Q: What does rev-vdW-DF2 give for the B_Co defect 3.8 Å beneath the Co/Si-terminated (110) surface of CoSi2?
A: The B height above the topmost atoms of the clean surface is -3.83 angstrom, the B offset from the lattice site is 0.03 angstrom, the B–Si nearest-neighbour distance is 2.27 angstrom, the Bader charge on B is -1.41 e and the maximum host-atom displacement is 0.11 angstrom.

Task: estimate the RPA@PBEsol//r2SCAN+rVV10 result for acetylacetone (enol) adsorbed on α-cristobalite SiO2(101) with 4.9 F per nm² (molecular adsorbate, areal density 0.61 nm⁻²) (remark: not checked against measurements).
Answer: energy of adsorption, negative when adsorption is favorable -0.43 eV

Task: estimate the HISS result for oxygen vacancy near the a-Al2O3/a-SiO2 interface (layer: amorphous Al2O3, distance from interface 2: 2.1 Å, bonded atoms: 3 Al) (remark: one site in one model; includes a wider rearrangement of the stack; not converged with the cell's size; a lower structure may be missing; the same calculation in HSE06 missed its lab check).
Answer: E(+2/0) − E_V, with E_V of amorphous Al2O3 3.90 eV

Q: What does r2SCAN with HSE06 band edges give for Sn at the P position (SnP) in zinc-blende BP (remark: unreliable, as a larger cell changes the relaxation energy greatly; this method missed its lab check on levels)?
A: The mean phonon energy E_ph for capture of an electron by the 0 charge state is 85 meV.

Task: estimate the r2SCAN+rVV10 result for one N2 molecule in porous OSG low-k dielectric (SiCOH) with Si:CH3 = 3:2 (represented by Si27C18O45H54) (solute at rest in its lowest-energy site in one amorphous cell, centred 2.96 Å from the nearest atom of the solute-free host, minimum solute–host separation r(N–H) = 2.82 Å) (remark: the glass is a bond-switching model).
Answer: highest harmonic frequency from the guest-only partial Hessian 2500 1/cm, 2nd highest harmonic frequency of the guest (host atoms fixed) 80 1/cm, 3rd highest guest harmonic frequency in the frozen-host approximation 70 1/cm, harmonic wavenumber ν̃ of the 4th highest guest mode in a rigid glass matrix 60 1/cm and harmonic wavenumber ν̃ of the 5th highest guest mode in a rigid glass matrix 40 1/cm

Task: estimate the rev-vdW-DF2//r2SCAN+rVV10 result for the reaction O-[C3H9Si]* + Hf(MeCp)2Me(OMe) → O-Hf(MeCp)2(OMe)* + [C3H9Si]Me (Hf(MeCp)2Me(OMe) = methoxo(methyl)bis(methylcyclopentadienyl)hafnium) at a full inhibitor layer of (dimethylamino)trimethylsilane (bound by SiMe3(NMe2) + H* → SiC3H9* + C2H7N; 2.5 per nm²), less one molecule per cell, on amorphous HfO2 with 6.7 OH/nm² (1.19 nm² periodic slab model) (remark: not checked against measurements; one patch of a glass that a learned potential made).
Answer: energy change of reaction from isolated reactants to adsorbed products -1.44 eV and overall reaction energy, separated reactants to separated products -0.90 eV

Q: What does PBE0-D3(BJ) give for the gas-phase reaction ZnMe(NMe2) → Zn(NMe2) + Me (remark: the same calculation in ωB97M-V missed its lab check)?
A: The BDE at 298 K is 305.3 kJ/mol and the ΔS of reaction at T = 298 K and p = 1 bar is 150 J/(mol K).

Task: estimate the RPBE//rev-vdW-DF2 result for CH4 adsorbed on the Al/Ni-terminated NiAl(110) surface (remark: the same calculation in rev-vdW-DF2 missed its lab check).
Answer: E_ad (negative = bound) 0.05 eV

Task: estimate the LAK on r2SCAN geometries result for SiGe (F-43m) with Ga replacing 3.12% of the Si atoms (7.3×10²⁰ cm⁻³) (long-range-ordered alloy, regularly spaced neutral dopants, constrained to the pristine r2SCAN cell, no SO coupling) (remark: not checked against measurements).
Answer: shift of the valence band maximum on doping, referenced to the host atomic cores 0.125 eV, spectral weight P_Km(k) of the valence band edge state 95 %, gallium character of the valence band edge 3.8 %, ΔE_C on doping (host-core aligned) 0.059 eV, fraction of spectral weight preserved at the conduction band edge 99 % and Ga share of the CB edge 0.9 %

Task: estimate the optB88-vdW//rev-vdW-DF2 result for the reaction H2O* + Br* → HBr* + OH* on Si-terminated Mo3Si(110) (remark: not checked against measurements).
Answer: ΔE_r (each adsorbed species calculated separately) 0.67 eV

Task: estimate the DFT-HSE06 result for an O vacancy with 2 La substituting for 2 neighboring Hf near the a-HfO2/a-In2O3 interface (2.0 Å deep in a-HfO2, measured from interface 1) (remark: one site in one model).
Answer: integrated spin density in charge state 0 0.00 Bohr magnetons

Q: What does PBEsol ΔSCF on r2SCAN+rVV10 geometries give for a C atom (in C6H12; bonded to H and 2 C, and to Ru of the surface; C-C 1.49 to 1.53 Å, C-surface Ru 2.17 Å) of reacted 3-hexyne (turned into C6H11 (with H from the slab, on H and Ru)) on Ru(0001) surface with a monolayer of hydrogen adsorbed at fcc hollow sites (surface coverage 0.99 nm⁻²) (remark: not checked against measurements; other products may be lower)?
A: The core-level C 1s binding-energy shift (relative to C bonded to 2 C in gaseous hexyne, after adding the adsorbate-free surface's work function) is -1.55 eV.

Task: estimate the harmonic transition-state theory on r2SCAN+rVV10//rev-vdW-DF2 result for the reaction (CH3)3CN* → CH3C(CH2)(CH3)N* + H* on Al-terminated Al3Ta(110) (remark: the same calculation in rev-vdW-DF2 missed its lab check on barriers).
Answer: base-10 logarithm of the forward reaction rate constant in s⁻¹ at 200 °C -6.9, base-10 logarithm of the forward reaction rate constant in s⁻¹ at 300 °C -3.5, base-10 logarithm of the forward reaction rate constant in s⁻¹ at 400 °C -1.1 and log10 of the site-normalized backward rate constant in s⁻¹ at unit coverages, 300 °C 4.7

Q: What does ωB97X-D3(BJ) give for gaseous Nb(SH)4⁺ (singlet, cation of: tetrakis(sulfanyl)niobium)?
A: The Hirshfeld atomic charge of Nb is 0.68 e, the least positive Hirshfeld charge on one sulfanyl ligand is 0.05 e and the most positive Hirshfeld charge on one sulfanyl ligand is 0.11 e.

Q: What does scalar-relativistic r2SCAN give for a neutral Zn atom interacting with a neutral Ir atom in vacuum (energetically most favorable electronic state identified)?
A: The E(HOMO) at a distance of 0.35 Å is -1.76 eV, the E(HOMO) at a distance of 0.4 Å is -1.88 eV, the E(HOMO) at a distance of 0.45 Å is -2.22 eV, the E(HOMO) at a distance of 0.5 Å is -3.49 eV, the E(HOMO) at a distance of 0.6 Å is -5.54 eV and the E(HOMO) at a distance of 0.7 Å is -5.32 eV.

Q: What does LC-ωPBE-D3(BJ)/SMD//B3LYP-D4 give for the bond-cleaving attack of HF, accompanied by AcOH, on the Si–N bond of the Si3N4 cluster model SiF3-N(SiH3)2 in water (3 additional explicit water molecules, 1 M preassociated etchant, associative pathway) (remark: this method missed its lab check)?
A: The Int3 adduct free energy vs. free reactants (25 °C) is -32.6 kJ/mol, the relative Gibbs energy of intermediate 4 (adduct, 25 °C, separated reactants taken as zero) is -20.3 kJ/mol, the Gibbs free energy of the fifth transition state (Si–N bond cleavage) relative to the separated reactants at 25 °C is -8.0 kJ/mol and the relative free energy of the product complex (PC) at 25 °C, with the sum of the isolated reactants set to zero is -34.7 kJ/mol.

Task: estimate the PBE0-D3(BJ)/SMD//B3LYP-D4 result for Ga(OH)2(H2O)–PH2 + H2O (aqueous Ga–P cleavage assisted by NH3, GaP cluster model) (hydrolytic pathway, 1 M etchant, 3 added explicit waters) (remark: this method missed its lab check; includes the metal's uptake of water; the metal may hold too few waters).
Answer: G_rel of the reactant complex (RC) at 25 °C, with the infinitely separated reactants set to zero -32.5 kJ/mol, ΔG‡ of the first step (H transfer) measured from the separated reactants at 25 °C 41.6 kJ/mol, G(intermediate) − G(separated reactants) at 25 °C (bond intact, no new metal-bound group other than water) 8.4 kJ/mol and relative free energy of the product complex (PC) at 25 °C, with the sum of the isolated reactants set to zero -24.6 kJ/mol

Q: What does harmonic transition-state theory on r2SCAN+rVV10//rev-vdW-DF2 give for the reaction Si(CH3)3(N(C(CH3)(NCH(CH3)2))(CH(CH3)2))* → Si(CH3)2(N(C(CH3)(NCH(CH3)2))(CH(CH3)2))* + CH3* on Cu(111) (remark: the same calculation in rev-vdW-DF2 missed its lab check on barriers; the surface itself rearranges)?
A: The base-10 logarithm of the forward reaction rate constant in s⁻¹ at 200 °C is -11.3, the base-10 logarithm of the forward reaction rate constant in s⁻¹ at 300 °C is -7.5, the base-10 logarithm of the forward reaction rate constant in s⁻¹ at 400 °C is -4.7, the log10 of the site-normalized backward rate constant in s⁻¹ at unit coverages, 300 °C is -7.2 and the log10 of the fraction of gas-phase collisions with the surface that lead to reaction at 300 °C is -16.0.

Q: What does r2SCAN + Landauer transport give for O at the Σ3 (110) twist grain boundary in bcc Mo (interstitial, 4.75 solute atoms per nm²) (remark: this method missed its lab check on pure metals' clean boundaries; may not be converged)?
A: The segregation-induced change in GB specific resistance is 0.42 fΩ m², the specific resistance is 1.18 fΩ m², the electron reflection coefficient R (mean) is 57.7 % and the Landauer conductance per unit area is 0.4893 ×10¹⁵ S/m².

Q: What does TASK on r2SCAN geometries give for SiGe (F-43m) with Bi replacing 3.12% of the Ge atoms (7.3×10²⁰ cm⁻³) (long-range-ordered alloy, regularly spaced neutral dopants, constrained to the pristine r2SCAN cell, no SO coupling) (remark: the same calculation in HSE06 missed its lab check)?
A: The calculated band gap change of the undoped host at the same electron concentration in a jellium background is -0.025 eV, the electron optical effective mass (undoped host, same electron concentration, jellium background) is 0.352 m₀ and the bare free-carrier plasmon energy of the impurity-free host with the same number of added electrons in jellium is 1.69 eV.

Q: What does DFT-HSE06 give for the Mg–O complex (MgSi–ON) in beta-Si3N4 (lowest formation energy configuration for each q) (remark: not checked against measurements)?
A: The ΔE_f (q = -1, E_F = E_VBM) at a hydrostatic volume change ΔV/V_0 = -1.5% is 178 meV, the ΔE_f (q = -1, E_F = E_VBM) at a hydrostatic volume change ΔV/V_0 = +1.5% is -182 meV, the change in defect formation energy at -2% biaxial strain in the (001) plane for charge state -1, with the Fermi level at the VBM is 226 meV, the change in defect formation energy at +2% biaxial strain in the (001) plane for charge state -1, with the Fermi level at the VBM is -310 meV, the change in defect formation energy at -1% strain under uniaxial stress along [100] for charge state -1, most favorable orientation, Fermi level at the VBM is -9 meV and the change in defect formation energy at +1% strain under uniaxial stress along [100] for charge state -1, most favorable orientation, Fermi level at the VBM is -89 meV.

Q: What does ωB97M-V//ωB97X-D3(BJ) give for gaseous ScCp3 (name: tris(cyclopentadienyl)scandium) (remark: not checked against measurements)?
A: The vertical ionization energy is 6.96 eV, the adiabatic IP is 6.81 eV, the vertical electron affinity is 0.35 eV, the adiabatic electron affinity E_ea is 0.66 eV and the anion vertical detachment energy is 0.67 eV.

Q: What does DFT-r2SCAN give for an O atom (bonded to 1 In, 2 Ga and 1 Zn; 3.28 Å from the defect) at interstitial H (charge -1; as a hydroxyl; nearest metals Zn at 2.5 Å, Zn at 2.6 Å, In at 2.6 Å, In at 2.8 Å and Ga at 2.9 Å) in am-InGaZnO4 (remark: not checked against measurements; a learned potential made the glass; metals trap two of the electrons, and in HSE06 such forms are almost never as stable as charge +1; includes a lasting rearrangement of the glass; without the cell's charged background, about 0.2 eV higher per unit of positive charge; with the core hole its sign may differ)?
A: The O 1s binding energy shift without final-state effects, relative to the O average in the defect-free film is 0.25 eV and the initial-state O 1s core-level shift (CLS) from the same atom's binding energy in the pristine structure is -0.06 eV.

Task: estimate the HSE06 on r2SCAN+rVV10 geometries result for a 0°-aligned WSe2/WSe2 bilayer (bottom layer AbA, top layer BcB) (under 0.5 GPa of vertical compressive stress, atomic planes lettered upward, capitals mark anions) (remark: not checked against measurements).
Answer: calculated electronic band gap 1.88 eV